1. a Si vacancy with added 2 H near the interface of Si4O5N2 on Si(001), 1.0 Å into the Si from interface 1: HSE06 (remark: one site in one model; a nearby site is lower; a lower state of another sort isn't counted; not checked against measurements) binding energy (positive if bound) relative to 2 free H atoms (charge -1 before and after) 5.95 eV, binding energy (positive if bound) relative to 2 free H atoms (charge -2 before and after) 5.87 eV